Simulation summary

At the r2SCAN shifted to the HSE06 gap level, Yb3B5O12 (space group Pmna) shows an E_onset (direct absorption, α = 1/μm) of 4.41 eV, a theoretical onset–gap separation (E_onset − E_gap) of 0.02 eV, an E_onset (direct absorption, α = 10/μm) of 4.75 eV, a 589 nm absorption coefficient due to k-conserving transitions of 0.00 per μm and a η_max of an ideal 0.5 μm thick solar cell (direct transitions only) of 0.0 %. At the r2SCAN+U shifted to the HSE06 gap level, NiRbPO4 (space group R-3) shows an E_onset (direct absorption, α = 1/μm) of 5.39 eV, a theoretical onset–gap separation (E_onset − E_gap) of 0.00 eV, an E_onset (direct absorption, α = 10/μm) of 5.74 eV, a 589 nm absorption coefficient due to k-conserving transitions of 0.00 per μm and a η_max of an ideal 0.5 μm thick solar cell (direct transitions only) of 0.0 %. At the r2SCAN+rVV10 shifted to the HSE06 gap level, CuCaNa2Br5 (space group Cmc21) shows an E_onset (direct absorption, α = 1/μm) of 3.88 eV, a theoretical onset–gap separation (E_onset − E_gap) of 0.24 eV, an E_onset (direct absorption, α = 10/μm) of 5.30 eV, a 589 nm absorption coefficient due to k-conserving transitions of 0.00 per μm and a η_max of an ideal 0.5 μm thick solar cell (direct transitions only) of 0.4 %. According to r2SCAN shifted to the HSE06 gap, V2CeBaO8 (space group P-3m1) has an E_onset (direct absorption, α = 1/μm) of 3.84 eV, a theoretical onset–gap separation (E_onset − E_gap) of 0.16 eV, an E_onset (direct absorption, α = 10/μm) of 3.95 eV, a 589 nm absorption coefficient due to k-conserving transitions of 0.00 per μm and a η_max of an ideal 0.5 μm thick solar cell (direct transitions only) of 0.2 %. According to r2SCAN shifted to the HSE06 gap+SOC, CdIrRbH6 (space group P312) has an E_onset (direct absorption, α = 1/μm) of 3.99 eV, a theoretical onset–gap separation (E_onset − E_gap) of 0.34 eV, an E_onset (direct absorption, α = 10/μm) of 4.94 eV, a 589 nm absorption coefficient due to k-conserving transitions of 0.00 per μm and a η_max of an ideal 0.5 μm thick solar cell (direct transitions only) of 0.0 %. According to r2SCAN+U shifted to the HSE06 gap, double perovskite CrSr2SbO6 (space group C2/m) has an E_onset (direct absorption, α = 1/μm) of 3.99 eV, a theoretical onset–gap separation (E_onset − E_gap) of 0.59 eV, an E_onset (direct absorption, α = 10/μm) of 5.46 eV, a 589 nm absorption coefficient due to k-conserving transitions of 0.00 per μm and a η_max of an ideal 0.5 μm thick solar cell (direct transitions only) of 0.4 %. At the r2SCAN+rVV10 shifted to the HSE06 gap level, CaRbBr2F (space group P4/mmm) shows an E_onset (direct absorption, α = 1/μm) of 6.13 eV, a theoretical onset–gap separation (E_onset − E_gap) of 0.28 eV, an E_onset (direct absorption, α = 10/μm) of 6.60 eV, a 589 nm absorption coefficient due to k-conserving transitions of 0.00 per μm and a η_max of an ideal 0.5 μm thick solar cell (direct transitions only) of 0.0 %. According to r2SCAN+rVV10 shifted to the HSE06 gap, MgBa2S3 (space group Pnma) has an E_onset (direct absorption, α = 1/μm) of 3.56 eV, a theoretical onset–gap separation (E_onset − E_gap) of 0.33 eV, an E_onset (direct absorption, α = 10/μm) of 4.38 eV, a 589 nm absorption coefficient due to k-conserving transitions of 0.00 per μm and a η_max of an ideal 0.5 μm thick solar cell (direct transitions only) of 0.9 %. According to r2SCAN+rVV10 shifted to the HSE06 gap, CdKCl3 (space group Pnma) has an E_onset (direct absorption, α = 1/μm) of 5.26 eV, a theoretical onset–gap separation (E_onset − E_gap) of 0.19 eV, an E_onset (direct absorption, α = 10/μm) of 5.92 eV, a 589 nm absorption coefficient due to k-conserving transitions of 0.00 per μm and a η_max of an ideal 0.5 μm thick solar cell (direct transitions only) of 0.0 %. According to r2SCAN shifted to the HSE06 gap, Na2BO3H (space group Pnma) has an E_onset (direct absorption, α = 1/μm) of 6.42 eV, a theoretical onset–gap separation (E_onset − E_gap) of 0.69 eV, an E_onset (direct absorption, α = 10/μm) of 7.61 eV, a 589 nm absorption coefficient due to k-conserving transitions of 0.00 per μm and a η_max of an ideal 0.5 μm thick solar cell (direct transitions only) of 0.0 %. According to r2SCAN+U shifted to the HSE06 gap, Na4Ni7P6O24 (space group Cm) has an E_onset (direct absorption, α = 1/μm) of 5.20 eV, a theoretical onset–gap separation (E_onset − E_gap) of 0.44 eV, an E_onset (direct absorption, α = 10/μm) of 6.02 eV, a 589 nm absorption coefficient due to k-conserving transitions of 0.00 per μm and a η_max of an ideal 0.5 μm thick solar cell (direct transitions only) of 0.0 %. According to r2SCAN+rVV10 shifted to the HSE06 gap, KNaCe2Se4 (space group P2/m) has an E_onset (direct absorption, α = 1/μm) of 2.99 eV, a theoretical onset–gap separation (E_onset − E_gap) of 0.01 eV, an E_onset (direct absorption, α = 10/μm) of 5.04 eV, a 589 nm absorption coefficient due to k-conserving transitions of 0.00 per μm and a η_max of an ideal 0.5 μm thick solar cell (direct transitions only) of 3.4 %. According to r2SCAN+U shifted to the HSE06 gap, RbVS2O8 (space group R-3) has an E_onset (direct absorption, α = 1/μm) of 3.51 eV, a theoretical onset–gap separation (E_onset − E_gap) of 0.19 eV, an E_onset (direct absorption, α = 10/μm) of 5.06 eV, a 589 nm absorption coefficient due to k-conserving transitions of 0.00 per μm and a η_max of an ideal 0.5 μm thick solar cell (direct transitions only) of 0.8 %. According to r2SCAN shifted to the HSE06 gap, Na2SrThO4 (space group P2/m) has an E_onset (direct absorption, α = 1/μm) of 5.16 eV, a theoretical onset–gap separation (E_onset − E_gap) of 0.32 eV, an E_onset (direct absorption, α = 10/μm) of 6.02 eV, a 589 nm absorption coefficient due to k-conserving transitions of 0.00 per μm and a η_max of an ideal 0.5 μm thick solar cell (direct transitions only) of 0.0 %. According to r2SCAN+U shifted to the HSE06 gap, VGaInF6 (space group P312) has an E_onset (direct absorption, α = 1/μm) of 3.78 eV, a theoretical onset–gap separation (E_onset − E_gap) of 0.59 eV, an E_onset (direct absorption, α = 10/μm) of 5.32 eV, a 589 nm absorption coefficient due to k-conserving transitions of 0.00 per μm and a η_max of an ideal 0.5 μm thick solar cell (direct transitions only) of 1.0 %. According to r2SCAN+U+rVV10 shifted to the HSE06 gap, MnSb2F8 (space group C2/m) has an E_onset (direct absorption, α = 1/μm) of 5.37 eV, a theoretical onset–gap separation (E_onset − E_gap) of 0.20 eV, an E_onset (direct absorption, α = 10/μm) of 5.56 eV, a 589 nm absorption coefficient due to k-conserving transitions of 0.00 per μm and a η_max of an ideal 0.5 μm thick solar cell (direct transitions only) of 0.0 %. At the r2SCAN shifted to the HSE06 gap level, Sn3Zn2O8 (space group C2/m) shows an E_onset (direct absorption, α = 1/μm) of 3.31 eV, a theoretical onset–gap separation (E_onset − E_gap) of 0.18 eV, an E_onset (direct absorption, α = 10/μm) of 4.47 eV, a 589 nm absorption coefficient due to k-conserving transitions of 0.00 per μm and a η_max of an ideal 0.5 μm thick solar cell (direct transitions only) of 2.0 %. At the r2SCAN+U shifted to the HSE06 gap level, MoNa3F7 (space group Cm) shows an E_onset (direct absorption, α = 1/μm) of 5.08 eV, a theoretical onset–gap separation (E_onset − E_gap) of 1.23 eV, an E_onset (direct absorption, α = 10/μm) of 7.33 eV, a 589 nm absorption coefficient due to k-conserving transitions of 0.00 per μm and a η_max of an ideal 0.5 μm thick solar cell (direct transitions only) of 0.0 %. According to r2SCAN+rVV10 shifted to the HSE06 gap, C18H16N2S4 (space group P21/c) has an E_onset (direct absorption, α = 1/μm) of 4.16 eV, a theoretical onset–gap separation (E_onset − E_gap) of 0.05 eV, an E_onset (direct absorption, α = 10/μm) of 4.17 eV, a 589 nm absorption coefficient due to k-conserving transitions of 0.00 per μm and a η_max of an ideal 0.5 μm thick solar cell (direct transitions only) of 0.0 %. According to r2SCAN+rVV10 shifted to the HSE06 gap, KNaTeBr6 (space group P312) has an E_onset (direct absorption, α = 1/μm) of 3.23 eV, a theoretical onset–gap separation (E_onset − E_gap) of 0.04 eV, an E_onset (direct absorption, α = 10/μm) of 3.29 eV, a 589 nm absorption coefficient due to k-conserving transitions of 0.00 per μm and a η_max of an ideal 0.5 μm thick solar cell (direct transitions only) of 2.6 %. According to r2SCAN+U shifted to the HSE06 gap, La2NiTiO6 (space group P21/c) has an E_onset (direct absorption, α = 1/μm) of 4.63 eV, a theoretical onset–gap separation (E_onset − E_gap) of 0.08 eV, an E_onset (direct absorption, α = 10/μm) of 4.74 eV, a 589 nm absorption coefficient due to k-conserving transitions of 0.00 per μm and a η_max of an ideal 0.5 μm thick solar cell (direct transitions only) of 0.0 %. At the r2SCAN shifted to the HSE06 gap+SOC level, PbCaSrCl6 (space group P42nm) shows an E_onset (direct absorption, α = 1/μm) of 4.60 eV, a theoretical onset–gap separation (E_onset − E_gap) of 0.00 eV, an E_onset (direct absorption, α = 10/μm) of 4.60 eV, a 589 nm absorption coefficient due to k-conserving transitions of 0.00 per μm and a η_max of an ideal 0.5 μm thick solar cell (direct transitions only) of 0.0 %. According to r2SCAN+rVV10 shifted to the HSE06 gap, C5H2Cl3N (space group P21/c) has an E_onset (direct absorption, α = 1/μm) of 4.50 eV, a theoretical onset–gap separation (E_onset − E_gap) of 0.17 eV, an E_onset (direct absorption, α = 10/μm) of 4.53 eV, a 589 nm absorption coefficient due to k-conserving transitions of 0.00 per μm and a η_max of an ideal 0.5 μm thick solar cell (direct transitions only) of 0.0 %. According to r2SCAN shifted to the HSE06 gap, NH4CsBr2 (space group I41/amd) has an E_onset (direct absorption, α = 1/μm) of 5.25 eV, a theoretical onset–gap separation (E_onset − E_gap) of 0.05 eV, an E_onset (direct absorption, α = 10/μm) of 5.98 eV, a 589 nm absorption coefficient due to k-conserving transitions of 0.00 per μm and a η_max of an ideal 0.5 μm thick solar cell (direct transitions only) of 0.0 %.